{"compound": "MoO3", "space_group": "Cmcm", "method": "r2SCAN shifted to the HSE06 gap", "RI at 589 nm (along a)": 2.46, "index of refraction along b at a wavelength of 589 nm": 2.25, "n_c(589 nm)": 2.53, "experimental value": "MoO3 (Pnma): refractive index = 2.3"}
{"compound": "(CH3NH3)2AgInBr6", "space_group": "P-3", "method": "r2SCAN+rVV10 shifted to the HSE06 gap", "ordinary refractive index at 589 nm": 1.86, "n_c(589 nm)": 1.90}
{"compound": "IrAsBr2", "space_group": "P3m1", "method": "r2SCAN+rVV10 shifted to the HSE06 gap", "ordinary refractive index at 589 nm": 3.01, "n_c(589 nm)": 2.95}
{"compound": "C9H8O2S", "space_group": "P2_1", "method": "r2SCAN+rVV10 shifted to the HSE06 gap", "RI at 589 nm (close to the ab-plane normal)": 1.79, "index of refraction along b at a wavelength of 589 nm": 1.86, "n(589 nm) at 9° from the a axis": 1.92}
{"compound": "NpPbRbCl6", "space_group": "P-31c", "method": "r2SCAN+rVV10 shifted to the HSE06 gap", "ordinary refractive index at 589 nm": 1.73, "n_c(589 nm)": 1.71}
{"compound": "Ba2CoSe2O6Cl2", "space_group": "Pnnm", "method": "r2SCAN+U shifted to the HSE06 gap", "RI at 589 nm (along a)": 1.89, "index of refraction along b at a wavelength of 589 nm": 1.82, "n_c(589 nm)": 1.89}
{"compound": "C28H46Ni", "space_group": "P-1", "method": "r2SCAN+rVV10 shifted to the HSE06 gap", "n(589 nm) at 35° from the a axis": 1.68, "589 nm refractive index for polarization 44° off the c-axis": 1.69, "589 nm refractive index for polarization 48° off the c-axis": 1.71}
{"compound": "C6H12BNO6", "space_group": "C222_1", "method": "r2SCAN+rVV10 shifted to the HSE06 gap", "RI at 589 nm (along a)": 1.60, "index of refraction along b at a wavelength of 589 nm": 1.51, "n_c(589 nm)": 1.54}
{"compound": "DyTb2Na3S6", "space_group": "C2/m", "method": "r2SCAN shifted to the HSE06 gap", "index of refraction at 589 nm for light polarized perpendicular to the ab-plane": 2.23, "RI at 589 nm (along a)": 2.37, "index of refraction along b at a wavelength of 589 nm": 2.37}
{"compound": "Sn2Ca3S7", "space_group": "Ima2", "method": "r2SCAN+rVV10 shifted to the HSE06 gap", "RI at 589 nm (along a)": 2.24, "index of refraction along b at a wavelength of 589 nm": 2.40, "n_c(589 nm)": 2.30}
{"compound": "UPaCo2O8", "space_group": "I-4m2", "method": "r2SCAN+U shifted to the HSE06 gap", "ordinary refractive index at 589 nm": 2.59, "n_c(589 nm)": 2.42}
{"compound": "Ac2CN3Cl", "space_group": "Cmmm", "method": "r2SCAN shifted to the HSE06 gap", "RI at 589 nm (along a)": 2.18, "index of refraction along b at a wavelength of 589 nm": 2.21, "n_c(589 nm)": 2.13}
{"compound": "CaFe2P2O9H", "space_group": "Pbam", "method": "r2SCAN+U shifted to the HSE06 gap", "RI at 589 nm (along a)": 1.96, "index of refraction along b at a wavelength of 589 nm": 1.87, "n_c(589 nm)": 1.87}
{"compound": "Bi2Se4Cl7", "space_group": "P-1", "method": "r2SCAN+rVV10 shifted to the HSE06 gap", "589 nm refractive index for polarization 24° off the c-axis": 1.85, "n(589 nm) at 24° from the a axis": 2.17, "refractive index for 589 nm light polarised at an angle of 21° to the b-axis": 2.48}
{"compound": "C2H8BiGeNS4", "space_group": "P2_1", "method": "r2SCAN+rVV10 shifted to the HSE06 gap", "RI at 589 nm (close to the ab-plane normal)": 2.39, "n(589 nm) at 7° from the a axis": 2.52, "index of refraction along b at a wavelength of 589 nm": 2.53}
{"compound": "Ta2CoIrGe2", "space_group": "Pm", "method": "r2SCAN shifted to the HSE06 gap", "index of refraction along b at a wavelength of 589 nm": 4.87, "RI at 589 nm (along a)": 4.88, "index of refraction at 589 nm for light polarized perpendicular to the ab-plane": 4.93}
{"compound": "PuLiCsSe3", "space_group": "Cmcm", "method": "r2SCAN+rVV10 shifted to the HSE06 gap", "RI at 589 nm (along a)": 2.68, "index of refraction along b at a wavelength of 589 nm": 2.37, "n_c(589 nm)": 2.41}
{"compound": "AgTlCsBr6", "space_group": "C2", "method": "r2SCAN+rVV10 shifted to the HSE06 gap", "n(589 nm) at 35° from the a axis": 1.89, "589 nm refractive index for polarization 42° off the c-axis": 2.57, "refractive index for 589 nm light polarised at an angle of 8° to the b-axis": 2.53}
{"compound": "Sn2NpNiO8", "space_group": "Cmmm", "method": "r2SCAN+U shifted to the HSE06 gap", "RI at 589 nm (along a)": 2.16, "index of refraction along b at a wavelength of 589 nm": 2.13, "n_c(589 nm)": 2.32}
{"compound": "Ca2K2Ge2O7", "space_group": "P-31m", "method": "r2SCAN shifted to the HSE06 gap", "ordinary refractive index at 589 nm": 1.74, "n_c(589 nm)": 1.70}
{"compound": "K5CuO5C", "space_group": "Aem2", "method": "r2SCAN shifted to the HSE06 gap", "RI at 589 nm (along a)": 1.67, "index of refraction along b at a wavelength of 589 nm": 1.68, "n_c(589 nm)": 1.65}
{"compound": "PtFeLa2O6", "space_group": "P-1", "method": "r2SCAN+U shifted to the HSE06 gap", "n(589 nm) at 39° from the a axis": 2.59, "589 nm refractive index for polarization 50° off the c-axis": 2.73, "refractive index for 589 nm light polarised at an angle of 38° to the b-axis": 2.82}
{"compound": "PaRb2F7", "space_group": "C2/c", "method": "r2SCAN shifted to the HSE06 gap", "589 nm refractive index for polarization 6° off the c-axis": 1.54, "index of refraction along b at a wavelength of 589 nm": 1.57, "index of refraction at 589 nm approximately perpendicular to the bc-plane": 1.58}
{"compound": "SmO2H2Cl", "space_group": "Pnma", "method": "r2SCAN shifted to the HSE06 gap", "RI at 589 nm (along a)": 1.83, "index of refraction along b at a wavelength of 589 nm": 1.84, "n_c(589 nm)": 1.81}